Crystal; System; Functional; Remark; Nuclear quadrupole coupling constant C_Q of ¹⁷O [MHz]
low-density amorphous InGaZnO4 (5.53 g/cm³); "O atom (bonded to 3 Ga; 2.68 Å from the defect) at an O vacancy holding one H (charge -1; as H on metal; the missing O was bonded to 1 In, 1 Ga and 2 Zn; nearest metals Ga at 1.9 Å, Zn at 2.0 Å, In at 2.2 Å, Zn at 2.7 Å and Ga at 3.5 Å)"; LAK on r²SCAN geometries; "such values missed their lab check; a learned potential made the glass; it may ionize in a larger cell; metals trap two of the electrons, and in HSE06 such forms are almost never as stable as charge +1"; 4.81